Calculated properties

formula	system	theory	remark	result
a 4-atom Cu cluster on Mo(110)	lowest form found, unreacted with the surface	r2SCAN+rVV10	this method missed its lab check	binding energy per atom against isolated adatoms (positive if bound) 0.27 eV; energy to detach one atom as an isolated adatom 0.46 eV; energy per atom relative to the bulk metal 0.11 eV; binding energy per atom against free atoms (positive if bound) 4.02 eV; energy to split into adsorbed clusters of 2 and 2 atoms 0.53 eV
amorphous Ga-Zn oxide (Ga:Zn = 5:1)	O atom (of a hydroxyl; neighbours Ga at 1.82 Å (which has 4 O), Ga at 1.97 Å (6 O); H at 0.979 Å; 0.98 Å from the defect) at interstitial H (charge +1; as a hydroxyl; nearest metals Ga at 2.3 Å, Ga at 2.4 Å, Ga at 2.5 Å, Ga at 2.5 Å and Ga at 3.1 Å)	r2SCAN ΔSCF	a learned potential made the glass; without the cell's charged background, about 0.2 eV higher per unit of positive charge	core-level O 1s binding-energy shift (relative to its element's mean in the defect-free film) 1.20 eV
aqueous half-reaction [PtCl3(OH)(H2O)2] + 2 e⁻ ⇌ [PtCl3(OH)]²⁻ + 2 H2O	-	PBE0-D3(BJ)/SMD//B3LYP-D4 with 12 explicit outer waters	the method's mean absolute error on like measurements is 0.19 V	standard reduction potential vs SHE 0.89 V
methylated amorphous SiO2 with 2.8 × 10¹⁴ Si-CH3/cm² and 1.4 × 10¹⁴ OH/cm² (SiOCH model)	reaction O-H* + Ru(dmpd)2 → O-Ru(dmpd)* + Hdmpd (Ru(dmpd)2 = bis(2,4-dimethylpentadienyl)ruthenium) at a full inhibitor layer of bis(dimethylamino)dimethylsilane (bound by SiMe2(NMe2)2 + H* → SiC4H12N* + C2H7N; 0.7 per nm²), A = 1.45 nm², P = 10 Pa	transition-state theory on HSE06-D3(BJ)//r2SCAN+rVV10	not checked against measurements; a higher saddle may lie on the way; from a constrained structure, not a true saddle; one patch of a glass that a learned potential made; the slab may have a lower form; the true top may be higher; with estimated vibrations	Arrhenius activation energy of the reaction from the adsorbed state (250 °C) 2.98 eV; log10 of the rate constant of the reaction from the adsorbed state in s⁻¹ (250 °C) -14.3; log10 of the reverse rate constant in s⁻¹ (250 °C) 11.7; log10 of the reaction probability per collision (250 °C) -26.5